Compound, Symmetry, System, Theory, Result, expt.
orthorhombic AcO4W, "Cmcm, #63", -, r2SCAN, density 9.34 g/cm³; energy above competing phases 65 meV/atom; cohesive energy 6.77 eV/atom; states at Fermi level 0.25 per eV per atom, -
CoRu3, P63/mmc, (20-21) surface, r2SCAN, surface energy 2.89 J/m², -
KMo6S8, R-3, (10-11) surface, r2SCAN, adsorption energy of whole H2 in r2SCAN -0.32 eV, -
hexagonal O3W, "P6_3cm, #185", -, r²SCAN+U, density 6.37 g/cm³; energy above competing phases 11 meV/atom, "O3W (P21/c): density 7.16 g/cm³ (crystalline, approximate)"
Cd6SnSe4S4, P-42m, -, r²SCAN+rVV10, density 5.12 g/cm³; energy above competing phases 15 meV/atom; cohesive energy 2.99 eV/atom, -
rhombohedral ordered ZnSe0.25S0.75, "R3m, #160", -, HSE06, calculated least direct gap 2.64 eV; calculated band gap with spin-orbit coupling 2.51 eV; density 4.37 g/cm³; energy above competing phases 10 meV/atom, -
monoclinic KNaO21Si10, "P2/c, #13", -, r²SCAN+rVV10, volume 13.5 Å³ per atom, -
orthorhombic AlMgTbTe4, "Pnma, #62", (011) slab, r²SCAN+rVV10, surface energy 0.59 J/m², -
monoclinic BS, "C2/m, #12", -, rev-vdW-DF2, volume 14.1 Å³ per atom, -
monoclinic La4O16SiV3, "C2, #5", -, r²SCAN+U, energy of formation -3.17 eV per atom, -
tetragonal BaGeNOsSc2Th, "P4/nmm, #129", -, r2SCAN, volume 22.3 Å³ per atom, -
monoclinic ordered Ga0.5Al0.5Te, "Cm, #8", -, "the study of doping limits (r²SCAN+rVV10, against HSE06's band edges)", p-type doping limit above the valence-band top -0.37 eV, -